compound  space group  case  method  CBM effective mass [m₀]
ordered In0.5Ga0.5N  Pmc2_1  -  PBEsol  0.07
GaB2N2P  Cm  under 15 GPa  rev-vdW-DF2  0.74
Y6ScInN8  C2/m  -  LDA  0.26
MgLaYO4  I4mm  under 6 GPa  MS2  0.52